Computed values

When Ca<sub>3</sub>Ag<sub>2</sub>Si<sub>4</sub> in No. 12 is calculated with r²SCAN, the plasma energy is 3.39 eV, the rms band velocity at the Fermi level is 4.99 ×10⁵ m/s, the λ × ρ<sub>0</sub> is 23.2 ×10⁻¹⁶ Ω m², the minimum plasma frequency is 2.10 eV, the largest intraband plasma frequency is 4.58 eV and the resistivity scaling figure of merit ρλ for the best axis is 13.7 ×10⁻¹⁶ Ω m².
When Ta<sub>3</sub>CrAl<sub>2</sub>C in No. 227 is calculated with r²SCAN, the magnitude of the Cr quadrupole coupling constant is 5.26 MHz, the Cr NQR frequency ν<sub>NQR</sub> (highest line) is 2.63 MHz, the electric field gradient V<sub>zz</sub> at Al is 1.02 ×10²¹ V/m², the quadrupole asymmetry parameter for aluminum is 0.00, the magnitude of the Al quadrupole coupling constant is 3.60 MHz and the Al NQR frequency ν<sub>NQR</sub> (highest line) is 1.08 MHz.
When X2-lutetium oxyorthosilicate is calculated with r²SCAN, the O 2p PDOS per atom integrated over occupied states is 5.0 and the centroid of the occupied O 2p PDOS (E<sub>VBM</sub> = 0) is -2.41 eV.
We ran r2SCAN+U+rVV10 on Fe(BF<sub>4</sub>)<sub>3</sub> in No. 176 and found that its average Bader charge of Fe is 2.23 e, its average Bader charge of B is 2.52 e and its average Bader charge of F is -0.82 e.